We ran r2SCAN+rVV10 on the etch step (*Si)(*SiH)2SiH + F2(g) → (*Si)(*SiH)SiHF + *SiHF (F2 breaking the Si-Si chain bond) on H-terminated Si(110) (one H per surface Si atom) (periodic slab with a lateral area of 1.25 nm²) (remark: its k-points omit Γ, so the gap may be too wide) and found that its vacuum-aligned HOMO level of the starting slab is -5.31 eV and its vacuum-referenced lowest unoccupied eigenvalue of the slab prior to the step is -3.23 eV.

When the etch step (*O)SiF3 + H2O(g) → *OH + SiF3(OH)(g) (H2O breaking the last Si-O back bond; once the site has reacted with 2 HF) on amorphous SiO2 with 1.4 free OH per nm² (at the Si that starts bonded to F at 1.56, F at 1.57, F at 1.58 and O at 1.59 Å, whose 1.59 Å bond breaks, 1.45 nm² cell) is calculated with r2SCAN+rVV10 (remark: one patch of a glass that a learned potential made; one site of one small amorphous model; the surface is metastable, as it has a lower form), the highest occupied orbital energy ε_HOMO of the slab relative to E_vac (post-step, any volatile product removed) is -7.74 eV, the slab LUMO energy vs. vacuum after reaction, with any gas-phase product removed is -1.81 eV and the dipole moment change Δμz per cell (z pointing out of the surface, after minus before the step, any volatile product removed) is 0.49 e Å.

When the etch step (*Br)(*O)(*OH)2AlBr2 → the surface without it + AlBr3(g) (AlBr3 leaving; once the site has reacted with 3 HBr) on bare amorphous Al2O3 (at the Al that starts bonded to O at 1.86, O at 1.92, O at 1.96, Br at 2.42, Br at 2.60 and Br at 2.65 Å, whose 1.92 Å bond breaks, whose 1.86 Å bond breaks, whose 1.96 Å bond breaks, 1.11 nm² cell) is calculated with r2SCAN+rVV10 (remark: one patch of a glass that a learned potential made), the vacuum-aligned HOMO level of the starting slab is -7.23 eV, the vacuum-referenced lowest unoccupied eigenvalue of the slab prior to the step is -3.92 eV, the highest occupied orbital energy ε_HOMO of the slab relative to E_vac (post-step, any volatile product removed) is -6.79 eV and the slab LUMO energy vs. vacuum after reaction, with any gas-phase product removed is -2.55 eV.

When the reaction N-H* + Nb(OEt)5 → N-Nb(OEt)4* + EtOH (first ligand exchange) on β-Si3N4(0001) surface with 6.0 NH2/nm² and 6.0 NH/nm² (periodic cell with a 1.50 nm² cross section) is calculated with r2SCAN+rVV10, the vacuum-referenced highest occupied level of the unreacted slab is -4.24 eV, the lowest unoccupied eigenvalue of the slab prior to the step (E_vac = 0) is -0.54 eV and the μz(TS) − μz(initial surface) per cell with z pointing out of the surface is 0.06 e Å.